Calculated properties

Task: estimate the DFT-PBE result for a (010)-oriented surface of NaLaGa₈ [C2/m, #12] (thickness t = 6.6 Å).
Answer: surface energy 0.64 J/m2

Task: estimate the DFT (LDA) result for a (010)-oriented surface of FeB-type TiSi [Pnma, #62] (thickness t = 3.6 Å).
Answer: surface energy 2.33 J/m2

Q: What does DFT-PBEsol give for a (112̄0)-oriented surface of In₂AlAs₂Sb [P3m1, #156] (thickness t = 4.3 Å)?
A: The surface energy is 0.43 J/m2.

Q: What does PET-OMat-S (machine-learned potential) give for a (0001)-oriented surface of ScCd₃ [P6₃/mmc, #194] (thickness t = 9.6 Å)?
A: The surface energy is 0.79 J/m2.

Task: estimate the DFT-PBEsol result for the (100) surface of CoNiAl2 [Pmma] (6.1 Å film).
Answer: surface energy 2.00 J/m2

Q: What does DFT (LDA) give for the (110) surface of chalcopyrite NaPN2 [I-42d] (8.8 Å film) (remark: doubtful: it includes the strain energy of another functional's geometry)?
A: The surface energy is 1.77 J/m2.

Task: estimate the PET-MAD-S 1.6 (machine-learned potential) result for a (112̄0)-oriented surface of Ga₂AlSb₃ [P3m1, #156] (thickness t = 6.6 Å).
Answer: surface energy 0.62 J/m2

Task: estimate the DFT-r2SCAN result for a (112̄0)-oriented surface of InGaNAs [P3m1, #156] (thickness t = 7.5 Å) (remark: doubtful: it includes the strain energy of another functional's geometry).
Answer: surface energy 0.58 J/m2

Task: estimate the DFT-PBEsol result for the (11-20) surface of Zn2SSe [R3m] (5.8 Å film).
Answer: surface energy 0.49 J/m2

Q: What does rigid-ion Morse (force field) give for a (101)-oriented surface of tetragonal ZrO₂ (thickness t = 11.8 Å) (remark: doubtful)?
A: The surface energy is 1.58 J/m2.
In experiments on ZrO2 (tetragonal, P42/nmc), the mean surface energy is 0.9 J/m² (nanostructure, surface enthalpy, nanocrystalline samples, area from XRD crystallite size, oxide melt solution calorimetry).

Task: estimate the spline MEAM (force field) result for a (110)-oriented surface of face-centered cubic Ti (thickness t = 12.9 Å).
Answer: surface energy 1.67 J/m2
Experiment gives Ti (phase not stated) a mean surface energy of 1.7 J/m² (high temperature, printed temperature unit doubtful).

Q: What does DFT-PBEsol give for a (100)-oriented surface of CaMnCoP₂ [I4̄m2, #119] (thickness t = 3.8 Å) (remark: doubtful)?
A: The surface energy is 1.97 J/m2.

Task: estimate the DFT-PBEsol result for a (112̄0)-oriented surface of NiAs-type NiBi (thickness t = 4.1 Å).
Answer: surface energy 0.71 J/m2

Task: estimate the vdW-DF2 result for a (112̄0)-oriented surface of rhombohedral LiNbO₃ [R3c, #161] (thickness t = 5.2 Å) (remark: doubtful: it includes the strain energy of another functional's geometry).
Answer: surface energy 1.03 J/m2

Q: What does DFT-PBEsol give for a (100)-oriented surface of Pt₂Ge₃ [Pnma, #62] (thickness t = 8.2 Å)?
A: The surface energy is 1.88 J/m2.

Q: What does DFT-PBEsol give for a (112̄0)-oriented surface of ZnSiSb₂ [R3m, #160] (thickness t = 4.3 Å)?
A: The surface energy is 0.44 J/m2.